Calculated properties

Calculations on rhombohedral K6SbF12 [#148] with HSE06 yield a largest unsigned sphere-projected magnetic moment among fluorine sites of 0.17 Bohr magnetons.
Calculations on Ca2FeAl2Si3O13 [P21/m] with HSE06 yield a largest unsigned sphere-projected magnetic moment among iron sites of 4.00 Bohr magnetons and a largest unsigned sphere-projected magnetic moment among oxygen sites of 0.71 Bohr magnetons.
With HSE06, we obtain for monoclinic K3Na2OsO6 [#12] a largest unsigned sphere-projected magnetic moment among osmium sites of 0.43 Bohr magnetons.
With HSE06, we obtain for LiInCr4O8 [F-43m] a largest unsigned sphere-projected magnetic moment among chromium sites of 2.45 Bohr magnetons.
With HSE06, we obtain for triclinic FeH10C8O12 [#2] a largest unsigned sphere-projected magnetic moment among iron sites of 3.50 Bohr magnetons.
Calculations on monoclinic CsCoCrF6 [#12] with HSE06 yield a largest unsigned sphere-projected magnetic moment among cobalt sites of 2.64 Bohr magnetons and a largest unsigned sphere-projected magnetic moment among chromium sites of 2.41 Bohr magnetons.
With HSE06, we obtain for KCaCrBr6 [P-31c] a largest unsigned sphere-projected magnetic moment among chromium sites of 2.94 Bohr magnetons.
Calculations on triclinic K2CdFeCl6 [#2] with HSE06 yield a largest unsigned sphere-projected magnetic moment among iron sites of 3.59 Bohr magnetons.
Calculations on monoclinic Zn2(O2)F4 [#8] with HSE06 yield a largest unsigned sphere-projected magnetic moment among oxygen sites of 0.56 Bohr magnetons.
Calculations on cubic Rb2NiSnBr6 [#225] with HSE06 yield a largest unsigned sphere-projected magnetic moment among nickel sites of 1.58 Bohr magnetons.
Calculations on monoclinic Na4NiRhO6 [#5] with HSE06 yield a largest unsigned sphere-projected magnetic moment among nickel sites of 1.07 Bohr magnetons, a largest unsigned sphere-projected magnetic moment among rhodium sites of 0.98 Bohr magnetons and a largest unsigned sphere-projected magnetic moment among oxygen sites of 0.21 Bohr magnetons.
Calculations on monoclinic CdMn2Br6 [#12] with HSE06 yield a largest unsigned sphere-projected magnetic moment among manganese sites of 4.57 Bohr magnetons.